Simulation summary

Crystal & Symmetry & Case & Functional & Remark & Result \\
\hline
Si(100)-(2×1):F with one F on each dimer atom & - & etch step F2(g) → F (on a further Ge and a further Si) + F (on a further Si), with the surface's Ge-Si parted (the first reaction of F2 near the Si-Ge back bond of (*Ge)SiF3; once the site has reacted with 2 F2; Ge in place of three of the site's Si neighbours), lateral cell area of 1.18 nm² & HSE06-D3(BJ)//r2SCAN+rVV10 & not checked against measurements & E$_{ads}$ of the reactant prior to reaction (more negative = stronger binding) -0.05 eV; E(product) − E(separated reactants) -5.62 eV \\
F-doped, Ti-deficient anatase TiO$_2$ (4 F_O + 1 V_Ti in 16 f.u.) & - & relaxed to zero stress, lowest-energy configuration sampled, SG C2, axes as in ideal anatase, a ≤ b & LDA & not checked against measurements & a-axis length 3.758 Å; unit-cell dimension b 3.758 Å; length of lattice vector c 9.365 Å; V$_f$.u. 33.06 Å³; maximum lattice angle deviation from 90° 0.2 ° \\
the reaction star-C4* → CCC* + C* on Mo(110) & - & star-C4: three bare carbon atoms around a fourth & RPBE//rev-vdW-DF2 & not checked against measurements & ΔE of reaction with adsorbates at infinite separation -1.46 eV \\
β-Si3N4(0001) with 6.0 NH2 and 6.0 NH per nm² & - & C atom (in C6H23HfN6Ti; bonded to 3 H and N; one of 6 alike) of the adsorbed product of the step Hf-N-H* + Ti(NMe2)4 → Hf-N-Ti(NMe2)3* + HNMe2 (earlier: HfCl4 binds at N-H and loses Cl as HCl, then NH3 replaces the grafted group's Cl with NH2, releasing HCl (three times)), coverage 0.67 per nm² & HSE06 ΔSCF on r2SCAN+rVV10 geometries & not checked against measurements; the product may have lower forms & C 1s BE shift (ref. C bonded to 3 H and N in TDMAT gas) -1.91 eV \\
clean TiO$_2$ anatase (101) & - & ordered monolayer of the thiol C12H23F3S (R-SH → RS* + H*, R = 12,12,12-trifluorododecyl, H* on a surface anion), molecules packed at 2.58 per nm², 1 to a cell & optB88-vdW on rev-vdW-DF2 geometries & not checked against measurements; protons moved, so the layer isn't quite the equation's product & monolayer formation energy per molecule from the uncoated substrate and the vapor (negative values favorable) -2.33 eV \\
Ru(cyclo[CCHCHCHCHCH]) adsorbed on Ru/Si-terminated CsCl-type RuSi(110) & - & - & rev-vdW-DF2 & this method missed its lab check & formation energy relative to Ru(s), CH$_4$(g) and H$_2$(g) 7.39 eV \\
free pair of neutral molybdenum and xenon atoms & - & lowest state found, referenced to the free atoms & scalar-relativistic ωB97M-V & not checked against measurements & potential energy of interaction with the atoms 2.4 Å apart 1.673 eV; potential energy of interaction with the atoms 2.6 Å apart 0.814 eV; potential energy of interaction with the atoms 2.8 Å apart 0.406 eV; potential energy of interaction with the atoms 3 Å apart 0.211 eV; potential energy of interaction with the atoms 3.25 Å apart 0.100 eV; potential energy of interaction with the atoms 3.5 Å apart 0.053 eV \\
H loss from cyclic CH(SiH)CHCHCHCH* to cyclic CH(Si)CHCHCHCH* and adsorbed H on Si-terminated TaSi$_2$(10$\bar{1}$2) & - & - & rev-vdW-DF2 & - & silicon-hydrogen distance in the activated complex (bond being broken) 2.03 Å; modulus of the imaginary harmonic frequency of the transition structure on a rigid slab 338 cm^-1; Bader charge on the adsorbate in the transition state (net) -1.35 e; change in forward activation energy on including zero-point energy -0.04 eV \\
monoclinic (P21/c) ZrO2 & - & stress-free & PBEsol & - & ⟨ε^S⟩, static relative permittivity 20.6; lowest principal low-frequency permittivity at constant strain, electronic plus ionic 16.9; intermediate principal value of the clamped static dielectric tensor 21.5; maximum principal static dielectric constant, strain-clamped 23.5 \\
clean Ir(111) surface & - & surface Ir atom (bonded to 9 Ir, and to Cl of the adsorbate; 0.1 Å above the adsorbate-free surface's top heavy atom; one of 2 alike) beside intact adsorbed GaCl3, surface concentration Γ = 0.98 nm⁻² & PBEsol ΔSCF on r2SCAN+rVV10 geometries & its lab check passed, but had no case like this; at best metastable, as a reacted form is lower & Ir 4f7/2 XPS peak position on a Fermi-referenced binding-energy scale calibrated with one measured line 60.61 eV; Ir 4f7/2 core-level shift with respect to the substrate line -0.19 eV \\
AlN(10-10), with one NH2 on each top Al and one H on each top N & - & band of the bend of NH bonded to Al and Hf (the lower in wavenumber of 2 such; one mode per cell) at the reacting site after the step N-H* + HfCl4 → N-HfCl3* + HCl, 0.9 nm² cell & r2SCAN+rVV10 & noisy force constants; the product may have lower forms & harmonic frequency ω 754 cm^-1 \\
clean Ru(0001) surface & - & reaction Ru(EtCp)2 → C14H17Ru* + H* (by C-H scission; Ru(EtCp)2 = bis(ethylcyclopentadienyl)ruthenium) at a full inhibitor layer of C6H6 (bound by C6H6 → C6H6*; 2.5 per nm²), less one molecule per cell,, lateral cell area: 1.57 nm² & rev-vdW-DF2//r2SCAN+rVV10 & not checked against measurements; the inhibitors move aside, over an unknown barrier & saddle-point energy relative to the isolated reactants 0.28 eV; ΔE‡ (from the adsorbed state) 1.05 eV; E$_{TS}$(inhibited) − E$_{TS}$(uninhibited), each at its best site 2.12 eV; ΔE$_{rxn}$ (separated reactants → adsorbed products) -1.09 eV \\
polar orthorhombic (Pca21) Hf$_{0.5}$Zr$_{0.5}$O$_2$ with Sc on 6.25% of the cation sites and F on 3.12% of the anion sites & - & fully relaxed (zero stress), one Hf$_{15}$Zr$_{15}$Sc$_2$O$_{62}$F$_2$ SQS realization, single ferroelectric domain, Voigt axes 1 ∥ long lattice vector and 3 ∥ P counted from fluorite & LDA & not checked against measurements & piezoelectric modulus d$_{33}$ -2.7 pm/V; piezoelectric modulus d$_{31}$ -1.1 pm/V; piezoelectric modulus d$_{32}$ -2.3 pm/V; piezoelectric modulus d$_{15}$ -1.9 pm/V; piezoelectric modulus d$_{24}$ 7.6 pm/V; clamped-film piezoelectric coefficient d33,f along c -3.85 pm/V \\
wurtzite gallium(III) nitride & P6$_3$mc & Ti$_\text{Ga}$, charge 0, spin 1/2, about Cs symmetry, nucleus: Ga with 4 N at 1.94 to 1.96 Å, 3.16 Å from the atom with the most spin, mean of 2 alike & DD-PBE0 on HSE06 geometries & the isotropic part lacks core polarization & Fermi contact term for ⁶⁹Ga 68.9 MHz; axial hyperfine coupling constant b of ⁶⁹Ga (with A∥ = a + 2b) 1.95 MHz \\
aqueous oxidation of the Si-H bond of Si(OSiH3)3-H (a cluster model of silicon's native oxide) by H2O2 with HF & - & 1 mol dm⁻³ preassociated etchant, 3 further water molecules treated explicitly, oxidation in more than one elementary step & ωB97M-V/C-PCM//B3LYP-D4 & this method missed its lab check; the change with temperature is unreliable & per-bond log10 TST rate (rate in s⁻¹) for 1 M preassociated etchant at T = 80 °C -8.8 \\
α-cristobalite SiO2(101) with 4.9 single silanols per nm² & - & Mo atom (in C8H19MoN2O; bonded to 2 N and O, and to O of the surface) of the adsorbed product of the step O-Mo(NtBu)2(NMe2)* + H2O → O-Mo(NtBu)2(OH)* + HNMe2 (earlier: Mo(NtBu)2(NMe2)2 binds at O-H and loses NMe2 as HNMe2), coverage 0.61 per nm² & r2SCAN+rVV10 & the product may have lower forms & minimum Mo–N bond length 1.72 Å; distance from Mo to its farthest bonded N neighbor 1.75 Å; bond length d(Mo-O) 1.95 Å; Mo(adsorbate)-O(surface) bond distance 1.91 Å; height along the surface normal, measured from the adsorbate-free slab's topmost heavy atom 1.2 Å \\
gas-phase reaction Al(C2H5)Cl2 → AlHCl2 + C2H4 & - & - & r2SCAN-D4//PBE0-D3(BJ) & the same calculation in ωB97M-V missed its lab check on main-group barriers & ΔH‡(298 K), single step 137.6 kJ/mol \\
GaF3(01-12) at its fivefold site & - & ligand transfer F* + Si(CH3)4 → CH3* + SiF(CH3)3, which hands CH3 to a top Ga atom (originally bonded to 5 F), 2.01 nm² cell & HSE06-D3(BJ)//r2SCAN+rVV10 & r2SCAN+rVV10 missed its lab check on barriers & ΔE‡ relative to the adsorbed state 0.80 eV; ΔE$_{TS}$ (relative to the separated reactants) -0.18 eV; reverse reaction barrier with the products still adsorbed 1.26 eV; overall barrier including desorption (largest rise from any state to a later one) 1.39 eV \\
diamond (carbon) & - & Ir$_\text{C}$, charge state +1 & HSE06 & from a small supercell, whose images affect the defect strongly & onsite force constant Φ$_{ii}$ of the iridium atom along any direction 56.1 eV/Å² \\
reaction [PtCl(OH)₃(H₂O)₂] + Cl⁻ + H⁺ ⇌ [PtCl₂(OH)₂(H₂O)₂] + H₂O in aqueous solution & - & - & DLPNO-CCSD(T)/CBS//B3LYP-D4 plus ωB97M-V/SMD solvation with no outer waters and a literature proton hydration energy & not checked against measurements, and ωB97M-V/SMD's mean absolute error on binding constants is 8.1 log units & log K at 25 °C 14.7 \\
β-gallia & C2/m & diffusion of Ga-site Ge via Ga vacancies, path: the lowest for long-range travel along one line, charge -2 & PBEsol & not checked against measurements & lowest eigenvalue of the saddle-point elastic dipole tensor relative to the orientation-averaged ground state (positive for lattice expansion) -11.0 eV; intermediate principal value of the saddle-point elastic dipole tensor relative to the orientation-averaged ground state (positive = expansive) -3.6 eV; largest principal value of the saddle-point elastic dipole tensor relative to the orientationally averaged ground-state dipole tensor (positive for lattice expansion) 7.0 eV \\
Al(N(CH$_3$)$_2$)2I on the Al termination of Al$_3$Ta(110) & - & - & RPBE//rev-vdW-DF2 & the same calculation in rev-vdW-DF2 missed its lab check & surface binding energy of the adsorbate, E$_b$ (negative if bound) -1.57 eV; reaction energy of formation from solid aluminum and the gases CH$_4$, NH$_3$, HI and H$_2$ 1.73 eV \\
Hf$_{0.5}$Zr$_{0.5}$O$_2$ in the polar orthorhombic Pca2_1 structure with Y replacing 6.25% and Ga replacing 6.25% of the cations, charge-balanced by vacancies on 3.12% of the O sites & - & fully relaxed (zero stress), one Hf$_{14}$Zr$_{14}$Y$_2$Ga$_2$O$_{62}$ SQS realization, single ferroelectric domain, Voigt axes 1 ∥ long lattice vector and 3 ∥ P counted from fluorite & r2SCAN+rVV10 & not checked against measurements & elastic tensor component C$_{44}$ 75 GPa; elastic tensor component C$_{55}$ 64 GPa; elastic tensor component C$_{66}$ 99 GPa \\
an SnS-type monolayer of GeS & - & at +2% strain along the armchair axis with the other axis held, relaxed from a polar start & r2SCAN+rVV10 & not checked against measurements & absolute Γ-point VBM position (referenced to the vacuum above) -5.379 eV; conduction band edge at a fraction 0.74 of the path from Γ to Y with respect to the vacuum level above the slab -3.355 eV \\